Calculated properties

Calculations on the initial uptake of Mo(CO)6 with no inhibitor on Si(100)-(2×1), with one NH2 and one H on each dimer, and every NH2 on the same side of the row versus amorphous SiO2 with 4.1 OH per nm² (precursor at 10 Pa) with transition-state theory on HSE06-D3(BJ)//r2SCAN+rVV10 (no better than guessing on published processes) (remark: r2SCAN+rVV10 missed its lab check on sticking probabilities; first steps on ideal surfaces, not a film's selectivity; one patch of a glass that a learned potential made; the slab has a lower form; this approach missed its lab check on selectivity) yield a log10 of the nitrided Si-to-SiO<sub>2</sub> uptake rate ratio (150 °C) of -6.3, a log10 of the nitrided Si-to-SiO<sub>2</sub> uptake rate ratio (250 °C) of -5.0 and a log10 of the nitrided Si-to-SiO<sub>2</sub> uptake rate ratio (350 °C) of -4.2.